PBEsol predicts that Ni₆SnTeSe(100) surface (I4mm) (7.4 Å thin film) has an electronic DOS in a window of about ±0.2 eV centered on the Fermi energy of 0.840 states/eV per atom.
BEEF-vdW predicts that Pt₃Zn₂(10-11) surface (R-3m) (4.8 Å thin film) has an electronic DOS in a window of about ±0.2 eV centered on the Fermi energy of 0.663 states/eV per atom.
r²SCAN gives Sc₂Au₄ZnGa(10-10) surface (R-3m) (5.3 Å thin film) an electronic DOS in a window of about ±0.2 eV centered on the Fermi energy of 0.568 states/eV per atom.
WC predicts that Pt₃In(0001) surface (P6₃/mmc) (4.6 Å thin film) has an electronic DOS in a window of about ±0.2 eV centered on the Fermi energy of 1.064 states/eV per atom.
HSE06 gives Mg₈Au₃Sn₂(110) surface (Cmmm) (7.6 Å thin film) an electronic DOS in a window of about ±0.2 eV centered on the Fermi energy of 0.409 states/eV per atom.
PBEsol predicts that YNiAl₂(100) surface (Cmmm) (8.3 Å thin film) has an electronic DOS in a window of about ±0.2 eV centered on the Fermi energy of 0.784 states/eV per atom.
r²SCAN predicts that V2AlN (P63/mmc) has an electronic DOS in a window of about ±0.2 eV centered on the Fermi energy of 0.639 states/eV per atom.
PBEsol predicts that the (10-10) surface of ScZnIn (P-62m) (19.7 Å film) has an electronic DOS in a window of about ±0.2 eV centered on the Fermi energy of 0.764 states/eV per atom.
HISS+SOC predicts that RuIrCuAl(110) surface (P4mm) (4.0 Å thin film) has an electronic DOS in a window of about ±0.2 eV centered on the Fermi energy of 0.385 states/eV per atom.
r2SCAN+SOC gives La₃BiS₂(11-20) surface (P-3m1) (6.4 Å thin film) an electronic DOS in a window of about ±0.2 eV centered on the Fermi energy of 0.453 states/eV per atom.
r²SCAN predicts that Ba₂ZnIn(110) surface (Fm-3m) (8.7 Å thin film) has an electronic DOS in a window of about ±0.2 eV centered on the Fermi energy of 0.927 states/eV per atom.
r2SCAN+D3(BJ)-ATM gives AgAl7 (R-3m) an electronic DOS in a window of about ±0.2 eV centered on the Fermi energy of 0.342 states/eV per atom.